Computed values

spinel In2NiS4, -1.5% uniaxial strain along [111] by DFT-PBEsol → mean density of states in a window of roughly ±0.4 eV centred on EF 0.665 states/eV per atom, spin polarisation in the vicinity of the Fermi level -24.28 %, largest atomic spin magnetic moment 0.689 μB, E_strained − E_unstrained 1.214 meV atom⁻¹, applied uniaxial stress (σ > 0 for tension) -1.307 GPa
tetragonal Ba (space group I4/mmm) by DFT-PBEsol → mean density of states in a window of roughly ±0.4 eV centred on EF 1.398 states/eV per atom, intraband plasma frequency ωp (isotropic average) 3.010 eV, Drude plasma frequency for light polarized in the basal plane 3.003 eV, Drude plasma frequency for light polarized along c 3.023 eV, product of resistivity and electron mean free path, averaged over directions 23.09 10⁻¹⁶ Ω m², basal-plane ρλ 23.25 10⁻¹⁶ Ω m²
rhombohedral Ni3Co2Si10 (space group R-3m), -0.8% biaxial strain in the (0001) plane by DFT-PBE → mean density of states in a window of roughly ±0.4 eV centred on EF 0.211 states/eV per atom
rhombohedral H3Cu2O3Cl (space group R-3m) by DFT (r2SCAN) → mean density of states in a window of roughly ±0.4 eV centred on EF 0.415 states/eV per atom
HfZrMo4N6 (space group P312) by DFT-PBEsol → mean density of states in a window of roughly ±0.4 eV centred on EF 0.312 states/eV per atom, arithmetic mean of the Voigt and Reuss shear moduli 214.9 GPa, Hill-averaged Young's modulus 530.3 GPa, c11 530.5 GPa, c12 201.5 GPa, c13 199.4 GPa
orthorhombic Sn2MoNbS8 (space group Pmm2), +2.25% biaxial strain in the (010) plane, other dimensions held by DFT (LDA) → mean density of states in a window of roughly ±0.4 eV centred on EF 0.471 states/eV per atom
linnaeite (Co3S4) by DFT (r2SCAN) → mean density of states in a window of roughly ±0.4 eV centred on EF 0.652 states/eV per atom
Ba5Bi3 (space group P63/mcm) by DFT-PBEsol (remark: doubtful) → mean density of states in a window of roughly ±0.4 eV centred on EF 0.443 states/eV per atom
orthorhombic Ni2ZnO4 (space group Imma), -2.25% uniaxial strain along [100], other dimensions held by DFT-PBEsol → mean density of states in a window of roughly ±0.4 eV centred on EF 0.557 states/eV per atom, spin polarisation in the vicinity of the Fermi level 15.90 %, largest atomic spin magnetic moment 0.974 μB, E_strained − E_unstrained 4.790 meV atom⁻¹, applied uniaxial stress (σ > 0 for tension) -6.681 GPa
monoclinic Ti3ZrSi4 (space group Pm), +1% biaxial strain in the (100) plane by DFT-PBEsol → mean density of states in a window of roughly ±0.4 eV centred on EF 0.397 states/eV per atom, E_strained − E_unstrained 2.763 meV atom⁻¹, average in-plane stress (tensile positive) 3.072 GPa
Ir4Pd4GeSi7 (space group Pm) by PW91 → mean density of states in a window of roughly ±0.4 eV centred on EF 0.234 states/eV per atom
W3Mo2Si10 (space group Fmmm), +1.2% shear strain between [100] and [001] by DFT-PBEsol → mean density of states in a window of roughly ±0.4 eV centred on EF 0.124 states/eV per atom, E_strained − E_unstrained 0.873 meV atom⁻¹, shearing stress 1.788 GPa
Bi2Te (space group P-3m1) by PBE+D3 (remark: doubtful) → mean density of states in a window of roughly ±0.4 eV centred on EF 0.496 states/eV per atom
CaHfCu10 (space group P6/mmm) by vdW-DF2 → mean density of states in a window of roughly ±0.4 eV centred on EF 0.503 states/eV per atom
CaMgCo2Al8 (space group Cmmm) by DFT (LDA) → mean density of states in a window of roughly ±0.4 eV centred on EF 0.277 states/eV per atom
trigonal NbMo2TiS8 (space group P3m1), -2% uniaxial strain along [1-100] by optB88-vdW → mean density of states in a window of roughly ±0.4 eV centred on EF 0.279 states/eV per atom, E_strained − E_unstrained 3.835 meV atom⁻¹, applied uniaxial stress (σ > 0 for tension) -3.350 GPa
orthorhombic Mo2ZrHfN4 (space group Pmm2), Pmm2 order with 62% unlike pairs by DFT-PBEsol → mean density of states in a window of roughly ±0.4 eV centred on EF 0.337 states/eV per atom, energy per atom referenced to the Pmm2-ordered phase with 46% unlike pairs -137.5 meV atom⁻¹
monoclinic NbVO4 (space group P21/c) by vdW-DF → mean density of states in a window of roughly ±0.4 eV centred on EF 0.526 states/eV per atom, spin polarisation in the vicinity of the Fermi level 92.01 %, largest atomic spin magnetic moment 1.753 μB
monoclinic MoCrN2 (space group Cm) by DFT-PBEsol (remark: doubtful: the cells may differ in a second way, such as a distortion that only some of them made, so their differences needn't come from the stated change) → mean density of states in a window of roughly ±0.4 eV centred on EF 0.537 states/eV per atom
triclinic WNb2TaO8 (space group P-1), -3% uniaxial strain along [010], other dimensions held by vdW-DF2 → mean density of states in a window of roughly ±0.4 eV centred on EF 0.410 states/eV per atom
cubic GaSb (space group Pa-3), at 2 GPa by DFT-PBEsol → mean density of states in a window of roughly ±0.4 eV centred on EF 0.175 states/eV per atom, relative enthalpy (H − H_wurtzite) 40.54 meV atom⁻¹
Ru (space group Fm-3m) by DFT (r2SCAN) → mean density of states in a window of roughly ±0.4 eV centred on EF 1.042 states/eV per atom
As3Al2B3N8 (space group Pmm2) by rev-vdW-DF2 → mean density of states in a window of roughly ±0.4 eV centred on EF 0.253 states/eV per atom
orthorhombic TiNbO4 (space group Pmn21) by PW91 (remark: doubtful) → mean density of states in a window of roughly ±0.4 eV centred on EF 0.427 states/eV per atom
TiMo3S8 (space group P-6m2) by PBE+D3(BJ) (remark: doubtful: the average over energy may be far from the value at the Fermi level itself, and can even change the other way) → mean density of states in a window of roughly ±0.4 eV centred on EF 0.135 states/eV per atom
monoclinic ReWS2Se2 (space group Pm) by r²SCAN+D3(BJ) → mean density of states in a window of roughly ±0.4 eV centred on EF 0.379 states/eV per atom
cubic AlNb4Te8 (space group F-43m), -3% biaxial strain in the (111) plane by DFT (r2SCAN) → mean density of states in a window of roughly ±0.4 eV centred on EF 0.405 states/eV per atom
orthorhombic FeAuSe2 (space group Amm2) by DFT-PBEsol (remark: doubtful) → mean density of states in a window of roughly ±0.4 eV centred on EF 0.601 states/eV per atom
Mn2IrCu (space group C2/m) by revPBE (remark: doubtful: the average over energy may be far from the value at the Fermi level itself, and can even change the other way) → mean density of states in a window of roughly ±0.4 eV centred on EF 0.999 states/eV per atom
orthorhombic Fe3MoLi4P4 (space group Amm2) by DFT (r2SCAN) (remark: doubtful) → mean density of states in a window of roughly ±0.4 eV centred on EF 0.354 states/eV per atom, spin polarisation in the vicinity of the Fermi level -3.30 %, largest atomic spin magnetic moment 2.088 μB
pentlandite Co9S8, +2% biaxial strain in the (001) plane, other dimensions held by WC → mean density of states in a window of roughly ±0.4 eV centred on EF 0.469 states/eV per atom
cubic Ir4CuCoO8 (space group F-43m) by DFT-PBEsol (remark: doubtful) → mean density of states in a window of roughly ±0.4 eV centred on EF 0.487 states/eV per atom, spin polarisation in the vicinity of the Fermi level -30.69 %